germanium(IV) selenide [I-42d], Ge-site Ag (AgGe), 1 out of 10
functional: DFT-PBEsol
remark: doubtful: it relaxed to a cell whose proportions differ from the given one's by over 8%
substitutional energy: 2.43 eV